Task: estimate the DFT-PBEsol result for neutral Ni_Mg in MgNiSi in P4/nmm (calculated in a cell of 48 atoms).
Answer: DOS within ~0.4 eV of E_F 0.541 states/eV per atom

Task: estimate the rev-vdW-DF2 result for neutral Cᵢ in LaRu in P6₃/mmc (calculated in a cell of 32 atoms) (remark: doubtful).
Answer: DOS within ~0.4 eV of E_F 0.639 states/eV per atom

Task: estimate the TM result for Co substituting for Ir (site 1 of 3) in La2TiIr4Ge3 in C222 (1 in 12).
Answer: DOS within ~0.4 eV of E_F 0.688 states/eV per atom

Q: What does optB88-vdW give for neutral V_O in SrPt₂O₆ in P3̄1m (calculated in a cell of 27 atoms)?
A: The DOS within ~0.4 eV of E_F is 0.739 states/eV per atom.

Task: estimate the DFT-PBEsol result for neutral V_Sc (next to 1 Sc, 3 Y and 12 Zn) in YSc₃Zn₈ in P3m1 (calculated in a cell of 36 atoms).
Answer: DOS within ~0.4 eV of E_F 0.747 states/eV per atom

Task: estimate the DFT-PBEsol result for PdNiGe in P4/nmm.
Answer: DOS within ~0.4 eV of E_F 0.231 states/eV per atom

Task: estimate the r2SCAN+SOC result for Pt substituting for Ir in Y2IrRh in Fm-3m (1 in 8).
Answer: DOS within ~0.4 eV of E_F 0.382 states/eV per atom

Task: estimate the r2SCAN+rVV10 result for Sb_Bi in Sc₂PBi in P6₃/mmc (1 out of 8).
Answer: DOS within ~0.4 eV of E_F 0.414 states/eV per atom

Q: What does DFT (LDA) give for neutral V_Te in Y₈CTe₃S₃ in R3̄m (calculated in a cell of 30 atoms)?
A: The DOS within ~0.4 eV of E_F is 0.512 states/eV per atom.

Q: What does DFT-r2SCAN give for Ta₆Cr₅Mn in Immm?
A: The DOS within ~0.4 eV of E_F is 0.942 states/eV per atom.

Task: estimate the DFT-HSE06 result for Y_Sc (site 2 of 2) in Sc₈GeAs₅ in I4̄ (1 out of 16).
Answer: DOS within ~0.4 eV of E_F 0.755 states/eV per atom

Q: What does r2SCAN+rVV10 give for RhNiAuIn in F4̄3m?
A: The DOS within ~0.4 eV of E_F is 0.589 states/eV per atom.

Task: estimate the BLYP result for V₄AlS₈ in F4̄3m.
Answer: DOS within ~0.4 eV of E_F 0.683 states/eV per atom

Task: estimate the r2SCAN+SOC result for Sr₂Au₄Ge₃Sb in C222.
Answer: DOS within ~0.4 eV of E_F 0.356 states/eV per atom

Task: estimate the DFT-HSE06 result for neutral V_Mg (site 2 of 2) in Mg₇TiH₁₆ in Fm3̄m (calculated in a cell of 24 atoms).
Answer: DOS within ~0.4 eV of E_F 0.056 states/eV per atom, total magnetic moment per cell 0.872 Bohr magnetons and largest atomic spin magnetic moment 0.585 Bohr magnetons

Task: estimate the PBEsol+SOC result for I substituting for Se in rock-salt ScSe in Fm-3m (1 in 16).
Answer: DOS within ~0.4 eV of E_F 0.659 states/eV per atom

Q: What does DFT (LDA) give for In_Al in AuCu3-type uranium trialuminide (1 out of 24) (remark: not the ground state)?
A: The DOS within ~0.4 eV of E_F is 1.627 states/eV per atom, the near-E_F spin polarization is 39.46 %, the total magnetic moment per cell is 16.34 Bohr magnetons and the largest atomic spin magnetic moment is 1.607 Bohr magnetons.

Q: What does vdW-DF-C09 give for VCr₅ in Cmmm?
A: The DOS within ~0.4 eV of E_F is 0.619 states/eV per atom.

Q: What does DFT-r2SCAN give for N_S in Hf₂CS in R3m (doped with 6.25% nitrogen)?
A: The DOS within ~0.4 eV of E_F is 0.100 states/eV per atom.

Task: estimate the r2SCAN-L result for SrMo₈C₉ in R3m (two dopants in close proximity).
Answer: DOS within ~0.4 eV of E_F 0.392 states/eV per atom

Task: estimate the DFT-PBEsol result for VWRh6 in P-6m2.
Answer: DOS within ~0.4 eV of E_F 0.683 states/eV per atom

Task: estimate the DFT-r2SCAN result for neutral V_Al (4-fold site) in IrAl₆Si₂ in P31m (calculated in a cell of 27 atoms).
Answer: DOS within ~0.4 eV of E_F 0.278 states/eV per atom

Q: What does DFT-r2SCAN give for Co_Pd (site 2 of 2) in VPd₃Au₁₂ in P4/mmm (1 out of 6)?
A: The DOS within ~0.4 eV of E_F is 0.447 states/eV per atom, the near-E_F spin polarization is 20.41 %, the total magnetic moment per cell is 8.319 Bohr magnetons and the largest atomic spin magnetic moment is 2.652 Bohr magnetons.

Task: estimate the r2SCAN+rVV10 result for Al substituting for Zn in Cu4Zn3 in R-3 (16.7% Al).
Answer: DOS within ~0.4 eV of E_F 0.241 states/eV per atom

Task: estimate the DFT-r2SCAN result for neutral Zr_Hf in HfZrO in P3m1 (calculated in a cell of 27 atoms).
Answer: DOS within ~0.4 eV of E_F 0.261 states/eV per atom

Task: estimate the DFT-PBEsol result for YFe₂GeP in I4mm.
Answer: DOS within ~0.4 eV of E_F 0.683 states/eV per atom

Q: What does DFT-r2SCAN give for Hf₂WTiO₈ in Pm (remark: doubtful)?
A: The DOS within ~0.4 eV of E_F is 0.190 states/eV per atom and the near-E_F spin polarization is 95.37 %.

Q: What does DFT-HSE06 give for Sb substituting for Ge in VWGeSi3 in P4mm (1 in 4)?
A: The DOS within ~0.4 eV of E_F is 0.248 states/eV per atom.

Q: What does DFT-PBEsol give for Pt_Pd (next to 5 Mn and 9 Pd) in Mn₂Pd₃ in I4/mmm (doped with 6.67% platinum) (remark: not the ground state; doubtful: the cells may differ in a second way, such as a distortion that only some of them made, so their differences needn't come from the stated change)?
A: The DOS within ~0.4 eV of E_F is 0.579 states/eV per atom and the near-E_F spin polarization is -1.03 %.

Task: estimate the HSE12s result for Nb_In in Bi2Te3-type diindium tritelluride (1 out of 14).
Answer: DOS within ~0.4 eV of E_F 0.180 states/eV per atom

Task: estimate the DFT-r2SCAN result for Si_Ga in LaPt₄CuGa₂ in R3̄m (1 out of 8).
Answer: DOS within ~0.4 eV of E_F 0.367 states/eV per atom

Q: What does DFT-HSE06 give for TaNb₂WP₄ in Pmm2?
A: The DOS within ~0.4 eV of E_F is 0.280 states/eV per atom.